formula  space group  system  functional  remark  result
wurtzite gallium(III) nitride  -  Be_Ga-V_Ga, charge -2, spin 1, about C1 symmetry, nucleus: Ga with 4 N at 1.92 to 1.97 Å, 1.92 Å from the atom with the most spin  PBEsol on HSE06 geometries  the sign means little, as η is near 1  ⁶⁹Ga quadrupole coupling constant -14.9 MHz
bare AlN(10-10)  -  ordered monolayer of the carboxylic acid C7H6O2 (R-COOH → RCOO* + H*, R = phenyl, H* on a surface anion), 3.24 molecules per nm², 1 per cell  rev-vdW-DF2  -  mean number of surface anchoring bonds 2 per molecule; mean bond length between adsorbate O and surface Al 1.88 Å
a-In-Zn-O (cation ratio In:Zn = 5:1)  -  In atom (bonded to 6 O and 1 H; to 6 O without the defect; 2.14 Å from the defect) at interstitial H (charge -1; as H on metal; nearest metals In at 1.8 Å, In at 1.9 Å, In at 2.1 Å, Zn at 3.1 Å and In at 3.4 Å)  r2SCAN meta-GGA  such values missed their lab check, which had only other elements; a learned potential made the glass; the structure isn't a minimum in HSE06; usually not the lowest form at this charge  quadrupole coupling constant C_Q of ¹¹⁵In 170 MHz; quadrupole asymmetry parameter η 0.89
the reaction MoI3* → MoI2* + I* on Si-terminated Mo5Si3(110)  -  -  optB88-vdW//rev-vdW-DF2  this method puts whole depositions too far uphill  reaction energy for separately adsorbed reactants and products -0.47 eV
amorphous In-Ga-Zn oxide (In:Ga:Zn = 5:1:6)  -  Ga atom (bonded to 4 O; 3.91 Å from the defect) at an O vacancy (charge 0; the missing O was bonded to 2 In and 2 Zn; nearest metals In at 1.8 Å, In at 1.9 Å, Zn at 2.0 Å, Zn at 2.6 Å and Ga at 3.7 Å)  r2SCAN meta-GGA  not checked against measurements; a learned potential made the glass; with the core hole its sign may differ  Ga 1s XPS binding energy shift (initial-state approximation) referenced to the mean of all Ga sites in the defect-free film 0.14 eV; initial-state gallium 1s core-electron binding energy minus that of the same atom without the defect 0.17 eV
ligand exchange [TiO(OH)4]²⁻ + C3H6O3 → [TiO(C3H4O3)(OH)2]²⁻ + 2 H2O in water  -  ligand, in any protonation state: L-lactate  r2SCAN-D4/SMD//B3LYP-D4 with 12 explicit outer waters  not checked against measurements, and ωB97M-V/SMD's mean absolute error on binding constants is 2.5 log units  decadic logarithm of Keq at 25 °C 10.2
substitutional Sb at a site 2.5 Å below the Mo(111) surface  -  -  rev-vdW-DF2  -  Sb height above the topmost atoms of the clean surface -2.46 Å; off-site displacement of Sb 0.01 Å; closest antimony–molybdenum contact distance 2.66 Å; Bader charge on Sb -0.23 e; greatest distance moved by a host atom 0.19 Å
OsSi (osmium monosilicide)  Pm-3m, no. 221  unsupported (100) film with a thickness of 0.73 nm, made, 5 atomic layers, both faces Si-terminated, 300 K, current along [010]  PBEsol + non-self-consistent spin-orbit coupling on rescaled r2SCAN geometries  not checked against measurements; a lower magnetic state may have been missed; functionals differ widely on its moments  G_ball/W 8.33 G₀/nm; ballistic conductance per unit area 0.879 ×10¹⁵ S/m²; ballistic conductance per area normalized to the bulk value 2.48; fraction of bulk conductivity at the same constant scattering time 0.940
ordered Mg0.5Zn0.5O  Pmc21, no. 26  Ir_Zn center, an ordered alloy  r2SCAN with HSE06 band edges  a further charge may be stable  maximum stable charge state, q_max 3 e; lower limit of the stable charge states -1 e
HfO2:(Ba,W) in the polar Pca2₁ phase, on 3.12% and 3.12% of cation sites respectively  -  stress-free, one quasi-random Hf30BaWO64 cell  DFT (PBEsol)  not checked against measurements  orientationally averaged ε∞ 5.22
uncovered (110) face of tantalum  -  surface Ta atom (bonded to 10 Ta, and to Ga of the adsorbate; level with the adsorbate-free surface's top heavy atom; one of 3 alike) beside the adsorbed product of the step GaMe3 → GaMe2* + Me*, coverage 0.81 per nm²  r2SCAN on r2SCAN+rVV10 geometries  the product may have lower forms  ground-state partial charge on Ta from Bader analysis -0.05 e; QTAIM charge of Ta in the presence of the core hole, including the hole's charge -0.76 e; spread of the Ta 4f7/2 initial-state shifts across like atoms (highest minus lowest) 0.17 eV
zinc-blende CdTe  F-43m  interstitial Al  DD-RSH-CAM  a lower state may be missing; a charge may not be stable; the guest may have taken a host atom's site; unreliable, as a larger cell changes the relaxation energy greatly; this method missed its lab check on levels  lattice reorganization energy λ (h⁺ capture, initial q = +2) 0.30 eV
hydroxylated HfO2 (monoclinic) (-111), 2.3 terminal + 2.3 bridging OH/nm^2  -  reaction W(CO)6 → W(CO)5* + CO (neutral ligand's displacement), 1.31 nm² cell  ωB97M-V//r2SCAN+rVV10  not checked against measurements  energy of reaction between isolated reactants and isolated products -0.17 eV; E_rxn with the gaseous product still adsorbed, relative to the separated reactants -0.50 eV; ΔE_des of the gaseous product 0.33 eV
Hf(HBr)NBr2(ads) on HfN(100) with Hf/N termination  -  -  rev-vdW-DF2  this method missed its lab check  formation energy referenced to solid Hf and gas-phase HBr, NH3 and H2 -6.07 eV
decomposition of surface-bound CH2C(O)CHC(CH2)O to surface-bound CH2C(O)CHC(CH)O and hydrogen adatom on Ir(100)  -  -  rev-vdW-DF2  -  d(C–H) at the transition state for the bond being cleaved 1.48 Å; absolute value of the transition-state imaginary frequency, frozen slab 770 cm^-1; net atomic Bader charges summed over the adsorbate in the transition state -0.89 e; ZPE correction to the forward barrier -0.15 eV
vacancy on the Si site near the interface of the HfO2/SiO2 layers on Si(110)  -  2.7 Å into the Si from interface 4, the lower (110) face of Si against SiO2, at a site bonded to 4 Si  HSE06 hybrid DFT  one site in one model; a nearby site is lower; a lower state of another sort isn't counted; this method missed its lab check  vertical transition level relative to the Si valence band maximum, q = 0 → -1 0.86 eV; E(q = -1, geometry of q = 0) − E(q = -1, relaxed geometry) 0.19 eV; vertical transition level relative to the Si valence band maximum, q = -1 → 0 0.50 eV; E(q = 0, geometry of q = -1) − E(q = 0, relaxed geometry) 0.16 eV; mass-weighted displacement ΔQ between charge states 0 and -1 2.4 amu^½ Å
a regular Ge-Ge bond near the interface of GeO2 on Ge(001) (model 2)  -  0.0 Å into the Ge from interface 1, total charge 0, reaction: Ge-Ge + HF → Ge-F + H-Ge  r2SCAN + harmonic transition-state theory  one path at one site in one model; may include a change elsewhere in the stack; the products have a lower arrangement; only H's modes are counted; no tunnelling; not checked against measurements  reverse H/D kinetic isotope effect at 125 °C 2.5; reverse H/D kinetic isotope effect at 400 °C 1.8
cubic Y2O3  Ia-3  Ge on Y's site next to N on O's site, charge +3, spin 1/2, on the Y site with 6 O at a mean 2.28 Å, about C1 symmetry, nucleus: O with 1 Ge at 1.93 Å and 3 Y at 2.35 to 2.40 Å, 2.93 Å from the atom with the most spin  r2SCAN on HSE06 geometries  -  CQ(¹⁷O) -4.68 MHz; atomic spin population (Voronoi partitioning) 0.015 electrons
monoclinic zirconium dioxide  -  Pt_Zr center, charge -3, spin 1/2, about C1 symmetry, nucleus: O with 2 Zr at 1.98 to 2.09 Å and 1 Pt at 2.02 Å, 2.02 Å from the atom with the most spin  r2SCAN on HSE06 geometries  this charge is never the stable one  CQ(¹⁷O) -3.66 MHz; atomic spin population (Voronoi partitioning) 0.020 electrons
ordered In0.5Al0.5P  P-4m2, no. 115  Si_i center  HSE06 hybrid DFT  a lower state may be missing; a charge may not be stable; this method missed its lab check  lower limit of the stable charge states -2 e
fluorinated ZnO(10-10) (wurtzite) with F at 11.9 per nm²  -  C atom (bonded to 3 H and N; one of 2 alike) of intact adsorbed SiMe3(NMe2), coverage 0.75 per nm²  r2SCAN+rVV10  the surface is metastable, as it has a lower form; a bond of the surface opens  interatomic distance between bonded C and H atoms 1.09 Å; interatomic distance between bonded C and N atoms 1.49 Å; height along the surface normal, measured from the adsorbate-free slab's topmost heavy atom 2.0 Å
Mg-substituted SiGe (F-43m, Si-site dopant fraction 6.25%, dopant concentration 1.5×10²¹ cm⁻³)  -  ordered alloy, periodic array of neutral dopants, at the undoped r2SCAN lattice, no spin-orbit coupling  r2SCAN meta-GGA  not checked against measurements  conduction band energy at the L point with respect to the CBM in the pristine host 0.421 eV
a-Ga-Zn-O (cation ratio Ga:Zn = 2:1)  -  O atom (bonded to 2 Ga and 1 Zn at 1.83 to 1.95 Å) (the highest in coupling of 4 such), defect-free, quenched sample 6  r2SCAN with semicore states  such values missed their lab check; a learned potential made the glass  nuclear quadrupole coupling constant C_Q of ¹⁷O 5.57 MHz
gas-phase dissociative electron attachment e⁻ + AsH(NEtMe)2 → AsH(NEtMe) + NEtMe⁻  -  -  r2SCAN-D4//ωB97X-D3(BJ)  not checked against measurements  thermodynamic threshold (T = 0 K) 1.47 eV
Cl elimination from adsorbed CoCl2 to adsorbed CoCl on Si-terminated CoSi2(111) already carrying 9.0 Cl/nm²  -  1.12 nm² cell  rev-vdW-DF2  this method missed its lab check on clean surfaces' barriers; the saddle has no imaginary mode on a rigid slab; the surface itself rearranges; the layer rearranges into a higher form than its reference, and a lower one may exist; may include a further rebuilding of the surface; the saddle is mainly another motion than the bond's breaking  TS energy shift, covered minus clean surface, gas-referenced 2.92 eV
HI adsorbed on the Si-terminated NbSi2(10-12) surface precovered with 9.8 Si atoms/nm²  -  1.53 nm² cell  rev-vdW-DF2  this method missed its lab check on clean surfaces; an adsorbed state may be short-lived; it binds differently on the clean surface  ΔE_ads relative to the clean surface (positive = weaker adsorption) 0.04 eV
organosilicate glass (SiCOH) with one methyl group to three Si (modelled as Si30C10O55H30)  -  reaction Si-CH3 + CH3OH → Si-OCH3 + CH4 of one molecule with one Si-CH3 bond, at one 1.84 Å bond picked for a low transition state, with the attacked Si bonded to 3 O and 1 C, and the leaving C to 3 H and 1 Si at angles of 110°, 111° and 112° to the bond, with the molecule beside it, before it reacts  r2SCAN+rVV10  the glass is a bond-switching model  r(Si_attacked–C_leaving) 1.83 Å; Si–O_mol distance at the attacked Si 3.76 Å; O(molecule)–H(transferred) distance 0.97 Å; distance of the transferred hydrogen atom from the leaving carbon atom 2.95 Å
amorphous-phase Ta2O5  -  reaction Ta-O + H2S → Ta-SH + H-O of one molecule with one Ta-O bond, mean over 2 typical bonds  r2SCAN+rVV10  barely checked against measurements; a learned potential made the glass; probably about 0.2 eV too low, to judge by coupled cluster on molecules; the search is unsure in glasses with a metal; many such bonds gave no path; the molecule may have easier ways to react; at some sites the attacked bond doesn't fully break  TS energy (relative to the isolated molecule and bare glass) 2.35 eV
aluminum solute at the Σ5 (210)[001] coincidence-site-lattice symmetric tilt boundary in bcc tungsten  -  one solute atom per 0.90 nm²  DFT (PBEsol)  only its sign in r2SCAN was checked against measurements  effect of solute on work of separation, per solute atom, Rice-Wang (positive = cohesion-enhancing, negative = embrittling), ground-state solute site on either fracture surface -1.24 eV
gaseous TiF4(OH2)  -  name: aquatetrafluorotitanium  CCSD(T)//ωB97X-D3(BJ)  not checked against measurements  vertical ionization energy 14.02 eV; electron affinity (vertical) 0.33 eV; AEA to a weakly bound anionic complex of fragments 1.62 eV
the reactant complex of the gas-phase protolysis MoCp2Cl2 + HI → MoCp2ClI + HCl  -  singlet  ωB97X-D3(BJ)  -  H–Cl separation for the bond created by the reaction 2.06 Å; MBO of the H–Cl bond that forms in the reaction 0.14
AgCl (100)  -  reaction AgBr* → Ag vacancy + AgBr(g) at a top Ag atom (originally bonded to 4 Cl), 1.81 nm² cell  HSE06-D3(BJ)//r2SCAN+rVV10  not checked against measurements; the whole slab distorted, so it may not be the real surface  etch product desorption energy 2.91 eV